DFT results

With TM, we obtain for LuY2Cu in P4/mmm a ΔH_f of -0.03 eV atom⁻¹.

With r²SCAN, we obtain for CuTlO2 in R-3m a volume per atom of 15.3 Å³ per atom.

Calculations on Ag2S in Cmcm with PBEsol yield a lowest optical phonon frequency at Γ (imaginary shown as negative) of 27.97 cm-1.

With HSE06, we obtain for Ba2ZnO3 in Immm a calculated bandgap of 3.35 eV.

Calculations on GePb2Te3 in P-3m1 with PBEsol yield a lowest optical phonon frequency at Γ (imaginary shown as negative) of 27.07 cm-1.

Calculations on LaGaSe2 in P21 (+2% equibiaxial strain in (001)) with MACE-MPA-0 (machine-learned potential) (remark: without LO-TO splitting) yield an ω_max(Γ) of 182 cm-1.

Calculations on Pd2In3 in P-3m1 ([11-20] axis strained by +2%, remaining dimensions unchanged) with r²SCAN yield a ⟨d_NN⟩ of 2.762 Å, a shortest In nearest-neighbour distance of 2.761 Å and a largest In–ligand distance in the first coordination shell of 3.325 Å.

With r2SCAN0, we obtain for Ge3Si in Pmma (-1.5% equibiaxial strain in (010)) a calculated bandgap of 1.53 eV.